1. potassium monouranate (K₂UO₄) (I4/mmm, tetragonal): r²SCAN lowest optical phonon at the zone centre (negative if imaginary) 100.0 cm⁻¹, mean electronic relative permittivity 3.562, long-wavelength refractive index (mean over directions) 1.887, birefringence (extraordinary less ordinary index) -0.246
2. MgZnHg₄S₆ (Cm, monoclinic): PET-OMat-S+D3(BJ) (machine-learned potential) lowest optical phonon at the zone centre (negative if imaginary) 25.14 cm⁻¹
3. C₅H₇N₁₁O₆ (P1̄, triclinic), at 2 GPa: rVV10 lowest optical phonon at the zone centre (negative if imaginary) 51.07 cm⁻¹
4. Ce₂Co₂PbGeH₂ (P4mm, tetragonal): SevenNet-l3i5 (machine-learned potential) lowest optical phonon at the zone centre (negative if imaginary) 47.02 cm⁻¹
5. Zr3Mn2Cu (Cmmm): PET-OMat-S (machine-learned potential) lowest optical phonon at the zone centre (negative if imaginary) 75.75 cm⁻¹
6. SrSi₆ (P4/mmm, tetragonal): PBEsol lowest optical phonon at the zone centre (negative if imaginary) -168.5 cm⁻¹
7. H-type lanthanum pyrosilicate (P1̄, triclinic), +1.6% uniaxial strain along [010]: PBEsol lowest optical phonon at the zone centre (negative if imaginary) 44.79 cm⁻¹, mean electronic relative permittivity 3.737, long-wavelength refractive index (mean over directions) 1.933 [measured: unstrained La2Si2O7 (phase not stated): refractive index = 1.752 (at 589 nm, least principal value)]
8. Rb2CsNbO4 (I-42m): SevenNet-0+D3(BJ) (machine-learned potential) lowest optical phonon at the zone centre (negative if imaginary) 43.99 cm⁻¹